Computed values

GFN1-xTB (tight binding) run on 4H-GeC in P63mc, no. 186, (0001) in-plane biaxial strain of -2% (remark: without LO-TO splitting) finished: highest Γ-point phonon frequency = 699 cm⁻¹
DFT-PBEsol run on Ba3ZrTi2O9 in P4mm, no. 99 (remark: doubtful) finished: hole eff. mass (directional harmonic avg.) = 1.401 mₑ
EAM (force field) run on Fe5Co4Pd in P4/mmm, no. 123, (001) in-plane biaxial strain of -1% (remark: doubtful: it relaxed to a cell whose proportions differ from the given one's by over 8%) finished: cell volume per atom = 11.7 Å³ per atom
rev-vdW-DF2 run on W4Se3Te5 in P3m1, -0.8% biaxial strain in the (0001) plane finished: out-of-plane strain normal to (0001) = 0.371 %